Simulation summary

Crystal; Space group; System; Method; Remark; Result
NbMo3S8; P-6m2; neutral S vacancy (site 3 of 4), 36-atom cell, from the pure elements; PBE+D3(BJ); -; defect formation energy 3.34 eV
tetragonal NbAsO5; #129; substitutional silicon impurity at the arsenic site (SiAs), 1/4 substitution; PBEsol; -; substitution energy -3.11 eV
rhombohedral Mg2GeSiO6; #146; substitutional gold impurity at the magnesium site (AuMg) (site 2 of 2), 1/8 substitution; PET-OMat-S (machine-learned potential); -; substitution energy 8.04 eV
monoclinic Fe2GeSi; #4; -; SevenNet-0 (machine-learned potential); -; "shear modulus (Hill average) 48.78 GPa; Young's modulus (Hill average) 130.9 GPa; Poisson's ratio (Hill average) 0.341; longitudinal speed of sound in a polycrystal 5.213 km/s; transverse speed of sound in a polycrystal 2.558 km/s; elastic Debye temperature 375.4 K"
monoclinic Ti5VC6; #12; -; PBE; doubtful: it includes the strain energy of another functional's geometry; energy of formation -0.87 eV/atom
cubic Cd4TeSe3; #215; -; PBE+D3(BJ); -; volume 30.5 Å³/atom
PbCdSeTe; R3m; (11-20) surface, 6.5 Å film; PBE; -; electron affinity 3.33 eV
geikielite (MgTiO3); #148; substitutional phosphorus impurity at the oxygen site (PO), doped with 16.7% phosphorus; WC; -; "net spin moment of the cell 1 μB; largest spin moment on one atom 0.606 μB"
BiSbSe3; R3m; sheet, 2 layers; LDA; -; calculated smallest direct gap 0.403 eV
monoclinic Sn2S3Se; #6; 2D sheet, number of layers: 1; LDA; doubtful; ionization energy 6.43 eV
orthorhombic BN; #42; 2D sheet, N = 5 layers; rev-vdW-DF2; -; cleavage energy 0.32 J/m2
tetragonal Nb2Ti2C3N; #139; -; r²SCAN; -; volume 10.6 Å³/atom
monoclinic W2MoS5Se; #8; 2D sheet, number of layers: 1; PBE+D3(BJ); -; "mean distance to the nearest neighbour 2.418 Å; height between the outermost atoms 3.326 Å; lattice constant a 3.179 Å; lattice constant b 16.50 Å"
monoclinic InScO3; #12; (100) slab, 23.0 Å thick layer; PBEsol; -; electron affinity 4.11 eV
cubic BaMg2Tl; #225; (110) slab, 10.8 Å thick layer; PBEsol; doubtful; density of states within about 0.2 eV of the Fermi level 0.663 states/eV per atom
rhombohedral Mg4TeSe3; #160; neutral selenium vacancy (VSe) (site 2 of 3), -3% biaxial strain in the (0001) plane of the ordered structure, 32-atom supercell; AM05; -; "calculated widest gap near the Fermi level 1.307 eV; calculated gap between filled and empty levels 1.307 eV"